Computed values

According to TPSS, beta-Si3N4 (remark: doubtful: it includes the strain energy of another functional's geometry) has an energy relative to the P31c structure of -0.21 meV/atom.

At the PBEsol level, β-Ge3N4 [P63/m] (remark: doubtful: it includes the strain energy of another functional's geometry) shows an energy relative to the P31c structure of 1.93 meV/atom.